r2SCAN with a full core hole predicts that an O atom (neighbours In at 2.11 Å (which has 5 O), In at 2.11 Å (5 O), In at 2.12 Å (5 O); 2.59 Å from the defect) at an O vacancy (charge +2; the missing O was bonded to 4 In; nearest metals In at 2.3 Å, In at 2.5 Å, In at 2.6 Å, Zn at 3.2 Å and In at 3.4 Å) in amorphous 4:2:3 indium-gallium-zinc oxide (remark: such values missed their lab check; a learned potential made the glass) has an O K-edge onset energy relative to that of the same atom in the defect-free cell of 0.01 eV and an O K-edge XAS centroid shift vs. the same atom in the defect-free structure of -0.05 eV.
LAK with a full core hole on r2SCAN geometries predicts that an O atom (of a hydroxyl; neighbours In at 2.24 Å (which has 6 O), In at 2.40 Å (6 O), In at 2.47 Å (6 O); H at 0.977 Å; 0.98 Å from the defect) at interstitial H (charge +1; as a hydroxyl; nearest metals In at 2.4 Å, In at 2.6 Å, In at 2.6 Å, In at 2.8 Å and In at 2.9 Å) in amorphous oxide of In and Ga in the atomic ratio 3:1 (remark: such values missed their lab check; a learned potential made the glass) has an O K-edge onset energy relative to that of the same atom in the defect-free cell of 1.81 eV and an O K-edge XAS centroid shift vs. the same atom in the defect-free structure of 0.89 eV.
LAK with a full core hole on r2SCAN geometries gives an O atom (neighbours Ga at 1.88 Å (which has 4 O), Ga at 1.88 Å (4 O), Ga at 1.94 Å (4 O); 2.22 Å from the defect) at an O vacancy (charge +2; the missing O was bonded to 2 In and 2 Ga; nearest metals Ga at 1.7 Å, Ga at 2.2 Å, In at 2.5 Å, In at 2.9 Å and Ga at 3.1 Å) in amorphous oxide of In and Ga in the atomic ratio 1:5 (remark: such values missed their lab check; a learned potential made the glass; includes a lasting rearrangement of the glass) an O K-edge onset energy relative to that of the same atom in the defect-free cell of 0.61 eV and an O K-edge XAS centroid shift vs. the same atom in the defect-free structure of -0.05 eV.
r2SCAN with a full core hole predicts that an O atom (neighbours Ga at 1.80 Å (which has 4 O), Ga at 1.86 Å (4 O), Zn at 2.05 Å (5 O); 3.01 Å from the defect) at an O vacancy (charge 0; the missing O was bonded to 1 In and 2 Ga; nearest metals Ga at 1.8 Å, In at 1.8 Å, Ga at 2.8 Å, Ga at 3.3 Å and Zn at 3.3 Å) in amorphous 1:3:2 indium-gallium-zinc oxide (remark: such values missed their lab check; a learned potential made the glass) has an O K-edge onset energy relative to that of the same atom in the defect-free cell of -0.49 eV and an O K-edge XAS centroid shift vs. the same atom in the defect-free structure of 0.51 eV.
r2SCAN with half a core hole gives an O atom (neighbours Ga at 1.78 Å (which has 3 O), Zn at 1.94 Å (4 O), Zn at 2.05 Å (4 O); 2.56 Å from the defect) at an O vacancy (charge +2; the missing O was bonded to 1 Ga and 2 Zn; nearest metals Zn at 2.1 Å, Zn at 2.1 Å, Ga at 2.5 Å, Zn at 2.9 Å and Zn at 3.3 Å) in amorphous Ga-Zn oxide (Ga:Zn = 1:2) (remark: such values missed their lab check; a learned potential made the glass; includes a lasting rearrangement of the glass) an O K-edge onset energy relative to that of the same atom in the defect-free cell of -0.58 eV and an O K-edge XAS centroid shift vs. the same atom in the defect-free structure of -0.50 eV.
r2SCAN with half a core hole gives an O atom (neighbours Ga at 1.90 Å (which has 4 O), Zn at 2.03 Å (4 O), In at 2.08 Å (4 O), In at 2.41 Å (5 O); 2.58 Å from the defect) at an O vacancy (charge +2; the missing O was bonded to 4 In; nearest metals In at 2.0 Å, In at 2.3 Å, In at 2.3 Å, In at 2.4 Å and Ga at 3.8 Å) in amorphous In-Ga-Zn oxide (In:Ga:Zn = 2:3:1) (remark: such values missed their lab check; a learned potential made the glass; includes a lasting rearrangement of the glass) an O K-edge onset energy relative to that of the same atom in the defect-free cell of -0.22 eV and an O K-edge XAS centroid shift vs. the same atom in the defect-free structure of -0.35 eV.
LAK with a full core hole on r2SCAN geometries gives an O atom (neighbours Zn at 1.82 Å (which has 3 O), Zn at 1.86 Å (4 O), Zn at 1.97 Å (4 O); 3.28 Å from the defect) at an O vacancy (charge 0; the missing O was bonded to 2 Ga and 2 Zn; nearest metals Ga at 1.4 Å, Ga at 1.6 Å, Zn at 2.3 Å, Zn at 2.8 Å and Zn at 2.9 Å) in amorphous oxide of Ga and Zn in the atomic ratio 1:1 (remark: such values missed their lab check; a learned potential made the glass) an O K-edge onset energy relative to that of the same atom in the defect-free cell of -0.52 eV and an O K-edge XAS centroid shift vs. the same atom in the defect-free structure of 0.14 eV.
LAK with a full core hole on r2SCAN geometries predicts that an O atom (neighbours Ga at 1.82 Å (which has 3 O), Ga at 1.84 Å (4 O); 2.78 Å from the defect) at an O vacancy (charge 0; the missing O was bonded to 1 In and 2 Ga; nearest metals Ga at 1.6 Å, Ga at 1.7 Å, In at 2.0 Å, Ga at 3.0 Å and Ga at 3.3 Å) in amorphous 1:4:1 indium-gallium-zinc oxide (remark: such values missed their lab check; a learned potential made the glass) has an O K-edge onset energy relative to that of the same atom in the defect-free cell of -0.76 eV and an O K-edge XAS centroid shift vs. the same atom in the defect-free structure of 0.12 eV.
r2SCAN with a full core hole predicts that an O atom (neighbours Ga at 1.90 Å (which has 4 O), Zn at 2.04 Å (4 O), Zn at 2.19 Å (4 O), In at 2.21 Å (5 O); 2.19 Å from the defect) at an O vacancy (charge 0; the missing O was bonded to 3 In and 1 Zn; nearest metals In at 2.2 Å, In at 2.3 Å, Zn at 2.4 Å, Zn at 3.2 Å and Zn at 3.2 Å) in amorphous 2:1:3 indium-gallium-zinc oxide (remark: such values missed their lab check; a learned potential made the glass; it may ionize in a larger cell; includes a lasting rearrangement of the glass) has an O K-edge onset energy relative to that of the same atom in the defect-free cell of 0.05 eV and an O K-edge XAS centroid shift vs. the same atom in the defect-free structure of -0.31 eV.
r2SCAN with a full core hole gives the O atom (of those within 4 Å) whose 1s level changes most at an O vacancy (charge +2) in amorphous oxide of In and Zn in the atomic ratio 1:5 (remark: such values missed their lab check; a learned potential made the glass; some sites aren't minima in HSE06; some sites include a lasting rearrangement of the glass) an average defect-induced shift in the oxygen K-edge absorption onset over the 3 sites with 2 In and 2 Zn bonded neighbours, each referenced to the same atom without the defect of -0.14 eV, an average defect-induced shift in the oxygen K-edge absorption onset over the 11 sites with 1 In and 3 Zn bonded neighbours, each referenced to the same atom without the defect of -0.35 eV, an averaged shift in the absorption threshold energy of the O K edge relative to the same atom without the defect, 9 sites bonded to 4 Zn of 0.14 eV, an O K-edge XAS center-of-mass shift vs. the same atom with no defect (avg. of 25 sites) of -0.12 eV, a defect-induced shift of the O K-edge XAS centroid for the same atom (lowest of 25 sites) of -0.78 eV and a first-moment (centroid) shift ΔE of the O K-edge absorption versus the same atom in the defect-free host, highest of 25 sites of 0.35 eV.
r2SCAN with a full core hole gives a hydroxyl's O at interstitial H (charge +1) in amorphous InGaZnO4 (remark: such values missed their lab check; a learned potential made the glass; some sites aren't minima in HSE06; some sites include a lasting rearrangement of the glass) an average defect-induced shift in the oxygen K-edge absorption onset over the 9 sites with 1 In and 1 Ga bonded neighbours, each referenced to the same atom without the defect of 1.87 eV and an average defect-induced shift in the oxygen K-edge absorption onset over the 12 sites with 1 In and 2 Zn bonded neighbours, each referenced to the same atom without the defect of 1.93 eV.
r2SCAN with a full core hole gives an O atom (neighbours Ga at 1.91 Å (which has 4 O), Zn at 2.03 Å (4 O), Ga at 2.13 Å (5 O), Ga at 2.21 Å (5 O); 3.1 Å from the defect) at an O vacancy (charge +2; the missing O was bonded to 2 Ga and 1 Zn; nearest metals Zn at 2.2 Å, Ga at 2.4 Å, Ga at 2.9 Å, Zn at 3.3 Å and Ga at 3.3 Å) in amorphous oxide of Ga and Zn in the atomic ratio 5:1 (remark: such values missed their lab check; a learned potential made the glass; includes a lasting rearrangement of the glass) an O K-edge onset energy relative to that of the same atom in the defect-free cell of -0.06 eV and an O K-edge XAS centroid shift vs. the same atom in the defect-free structure of -0.24 eV.